Q: What does MACE-MPA-0 (machine-learned potential) give for a H_{i}^0 center in β-tin Si (32-atom cell, from the pure elements)?
A: The formation energy E_f is 0.66 eV.

Q: What does MACE-MPA-0 (machine-learned potential) give for NiCuAl2 (space group P4/mmm) (remark: without LO-TO splitting)?
A: The ω_max(Γ) is 328 cm-1.

Q: What does DFT-PBEsol give for the (10-10) surface of trigonal Ni6AuCu2Sn3 (space group P-3m1) (10.9 Å film)?
A: The N(E) within ~0.2 eV of EF is 0.624 states/eV per atom.

Task: estimate the DFT-PBEsol result for a V_{C}^0 center (site 2 of 5) in rhombohedral Ge2Si3C5 (space group R3m) (40-atom cell).
Answer: mean outward relaxation of the nearest neighbours around the defect 0.081 Å and greatest distance moved by any host atom 0.179 Å

Q: What does MACE-MPA-0 (machine-learned potential) give for orthorhombic WNbV2O8 (space group Pmmm) (remark: doubtful: it relaxed to a cell whose proportions differ from the given one's by over 8%)?
A: The average volume per atom is 11.6 A^3/atom.

Task: estimate the DFT-PBEsol result for a neutral Br vacancy in RbKBrI (space group P4/mmm) (32-atom cell, from the pure elements).
Answer: formation energy E_f 4.03 eV

Task: estimate the DFT-HSE06 result for the (11-20) surface of wurtzite AlAs (10.0 Å film).
Answer: theoretical VBM–CBM gap 2.22 eV
In experiments on bulk AlAs (F-43m), the band gap is 2.16 eV (298 K).

Q: What does DFT-PBE give for the (110) surface of tetragonal HfTaC2 (space group P4/mmm) (4.5 Å film)?
A: The N(E) within ~0.2 eV of EF is 0.266 states/eV per atom.